With PBEsol, we obtain for substitutional Co on the Al site at the Σ5(210)[001] symmetric tilt grain boundary of CsCl-type RuAl (2.51 at/nm² of solute) (remark: the functionals differ on the solute's moment) a Co dopant magnetic moment of 1.36 Bohr magnetons. With r2SCAN, we obtain for Co substituting for Ni at the Σ3 (111)[1-10] symmetric tilt grain boundary in CsCl-type NiAl (1.76 at/nm² of solute) (remark: the functionals differ on the solute's moment) a Co dopant magnetic moment of 0.95 Bohr magnetons.